{"compound": "CaSrSb2As2", "space_group": "Pm", "method": "LDA+U", "N(E) within ~0.2 eV of EF [states/eV per atom]": 0.277}
{"compound": "SnSi7C2Ge6", "space_group": "Imm2", "method": "DFT (r2SCAN)", "volume [Å^3/atom]": 19.0}
{"compound": "Be2SnGeP4", "space_group": "I-4", "method": "TASK", "orientationally averaged effective hole mass (harmonic average) [m0]": 0.253}
{"compound": "Zr3Au2In", "space_group": "P4/mmm", "method": "DFT-PBEsol", "ρλ figure of merit for basal-plane transport [10⁻¹⁶ Ω m²]": 8.533, "ρλ figure of merit for c-axis transport [10⁻¹⁶ Ω m²]": 15.58, "Voigt-Reuss-Hill Poisson ratio ν_VRH": 0.328, "longitudinal sound speed in the polycrystalline material [km/s]": 4.187, "polycrystalline transverse sound velocity [km/s]": 2.117, "Debye temperature from elastic constants [K]": 261.4}